Sc4AgZn in P4/mmm, (110) face, 9.2 Å film | mBEEF | DOS near E_F (about ±0.2 eV): 1.210 states/eV per atom
YPdBC in P4/nmm, (100) face, 9.3 Å film | PBEsol | DOS near E_F (about ±0.2 eV): 0.233 states/eV per atom
FePtCu2 in P4mm | LDA | DOS near E_F (about ±0.2 eV): 0.642 states/eV per atom | mean Fermi velocity ⟨v_F⟩: 4.297 10⁵ m/s | electron spin polarization in an energy window around E_F: -41.54 % | max. atomic spin moment m_s: 2.541 μ_B
TiPd2Sn, (110)-oriented slab, about 9 Å thick, with Ni for the outermost Pd | r2SCAN | DOS near E_F (about ±0.2 eV): 0.811 states/eV per atom
FeCoSi, (010)-oriented slab, about 7 Å thick, with Hf for the outermost Co | HSE06 | DOS near E_F (about ±0.2 eV): 0.400 states/eV per atom | electron spin polarization in an energy window around E_F: -9.45 % | max. atomic spin moment m_s: 2.971 μ_B
IrCo2Pt in R-3m, (11-20) surface, 6.6 Å film | HSE06 | DOS near E_F (about ±0.2 eV): 0.276 states/eV per atom | electron spin polarization in an energy window around E_F: 9.41 % | max. atomic spin moment m_s: 2.458 μ_B
Co4ZnGa3 in R-3m | PBEsol | DOS near E_F (about ±0.2 eV): 0.339 states/eV per atom
Ni2AgCu5 in Pmm2, (110) face, 8.3 Å film | HSE06 | DOS near E_F (about ±0.2 eV): 0.280 states/eV per atom